DFT results

Calculations on an O atom (bonded to 2 In, 1 Ga and 1 Zn; 3.65 Å from the defect) at interstitial H (charge -1; as a hydroxyl; nearest metals Zn at 2.4 Å, Ga at 2.7 Å, In at 2.8 Å, In at 2.9 Å and Zn at 3.3 Å) in InGaZnO4 with an amorphous structure with LAK on r2SCAN geometries (remark: such values missed their lab check; a learned potential made the glass; metals trap two of the electrons, and in HSE06 such forms are almost never as stable as charge +1; includes a lasting rearrangement of the glass) yield an oxygen-17 quadrupolar coupling C_Q of -1.94 MHz.